{"compound": "cubic NbCo2Cu", "space_group": "Fm-3m, no. 225", "method": "HSE03", "remark": "doubtful: a missing or small moment may come from starting with too little spin, or none", "C44 [GPa]": 136.3}
{"compound": "tetragonal NaCa3Zn2", "space_group": "P4mm, no. 99", "method": "PET-OMat-S (machine-learned potential)", "C44 [GPa]": 13.09, "ν_VRH": 0.214, "longitudinal sound velocity v_l (polycrystalline) [km s⁻¹]": 3.550, "transverse wave speed c_T in a polycrystalline solid [km s⁻¹]": 2.141, "Debye temperature Θ_D from the average sound velocity [K]": 226.8}
{"compound": "rhombohedral SrCa2Zn2Ga2", "space_group": "R-3m, no. 166", "method": "PET-OMat-S (machine-learned potential)", "C44 [GPa]": 22.32, "ν_VRH": 0.211, "longitudinal sound velocity v_l (polycrystalline) [km s⁻¹]": 3.897, "transverse wave speed c_T in a polycrystalline solid [km s⁻¹]": 2.359, "Debye temperature Θ_D from the average sound velocity [K]": 261.6}
{"compound": "rhombohedral Hg2Zn5S4Se3", "space_group": "R3m, no. 160", "method": "PET-OMAD-S (machine-learned potential)", "C44 [GPa]": 21.74, "ν_VRH": 0.329, "longitudinal sound velocity v_l (polycrystalline) [km s⁻¹]": 4.048, "transverse wave speed c_T in a polycrystalline solid [km s⁻¹]": 2.046, "Debye temperature Θ_D from the average sound velocity [K]": 243.1}
{"compound": "rhombohedral ordered Mg0.8Zn0.2S0.2Se0.8", "space_group": "R3m, no. 160", "method": "MACE-MPA-0 (machine-learned potential)", "C44 [GPa]": 16.14, "ν_VRH": 0.331, "longitudinal sound velocity v_l (polycrystalline) [km s⁻¹]": 4.794, "transverse wave speed c_T in a polycrystalline solid [km s⁻¹]": 2.412, "Debye temperature Θ_D from the average sound velocity [K]": 272.9}
{"compound": "tetragonal HfTiZnCu", "space_group": "P4mm, no. 99", "method": "PET-OMat-S (machine-learned potential)", "C44 [GPa]": 76.10, "ν_VRH": 0.336, "longitudinal sound velocity v_l (polycrystalline) [km s⁻¹]": 4.267, "transverse wave speed c_T in a polycrystalline solid [km s⁻¹]": 2.121, "Debye temperature Θ_D from the average sound velocity [K]": 279.0}
{"compound": "trigonal In2AlPSb2", "space_group": "P3m1, no. 156", "method": "PET-OMat-S (machine-learned potential)", "C44 [GPa]": 20.36, "ν_VRH": 0.279, "calculated Vickers hardness (empirical relation) [GPa]": 3.510, "longitudinal sound velocity v_l (polycrystalline) [km s⁻¹]": 3.993, "transverse wave speed c_T in a polycrystalline solid [km s⁻¹]": 2.209, "Debye temperature Θ_D from the average sound velocity [K]": 233.6}
{"compound": "rhombohedral ordered Cd0.8Zn0.2Se0.4Te0.6", "space_group": "R3m, no. 160", "method": "GGA-PBEsol", "C44 [GPa]": 13.49, "ν_VRH": 0.352, "longitudinal sound velocity v_l (polycrystalline) [km s⁻¹]": 3.368, "transverse wave speed c_T in a polycrystalline solid [km s⁻¹]": 1.611, "Debye temperature Θ_D from the average sound velocity [K]": 172.6}
{"compound": "trigonal Hf3CN2", "space_group": "P-3m1, no. 164", "method": "PET-OMAD-S (machine-learned potential)", "C44 [GPa]": 193.8, "ν_VRH": 0.231, "longitudinal sound velocity v_l (polycrystalline) [km s⁻¹]": 5.880, "transverse wave speed c_T in a polycrystalline solid [km s⁻¹]": 3.477, "Debye temperature Θ_D from the average sound velocity [K]": 505.5}
{"compound": "rhombohedral ordered Hg0.25Zn0.75S0.25Te0.75", "space_group": "R3m, no. 160", "method": "Stillinger-Weber (force field)", "C44 [GPa]": 20.66, "ν_VRH": 0.344, "longitudinal sound velocity v_l (polycrystalline) [km s⁻¹]": 3.868, "transverse wave speed c_T in a polycrystalline solid [km s⁻¹]": 1.887, "Debye temperature Θ_D from the average sound velocity [K]": 210.1}
{"compound": "rhombohedral ordered Ga0.5Al0.5P0.5Sb0.5", "space_group": "R3m, no. 160", "method": "PET-MAD-S 1.6 (machine-learned potential)", "C44 [GPa]": 31.64, "ν_VRH": 0.264, "calculated Vickers hardness (empirical relation) [GPa]": 5.397, "longitudinal sound velocity v_l (polycrystalline) [km s⁻¹]": 5.130, "transverse wave speed c_T in a polycrystalline solid [km s⁻¹]": 2.907, "Debye temperature Θ_D from the average sound velocity [K]": 331.4}
{"compound": "MgGa2Se4", "space_group": "I-42m", "method": "PET-MAD-S 1.6 (machine-learned potential)", "C44 [GPa]": 25.74, "ν_VRH": 0.266, "longitudinal sound velocity v_l (polycrystalline) [km s⁻¹]": 3.926, "transverse wave speed c_T in a polycrystalline solid [km s⁻¹]": 2.217, "Debye temperature Θ_D from the average sound velocity [K]": 250.1}